PET-OMat-S (machine-learned potential) run on Co₆PdPtNi [Cm, No. 8] finished: transverse wave speed c_T in a polycrystalline solid = 2.779 km s⁻¹, Debye characteristic temperature from elastic data = 402.9 K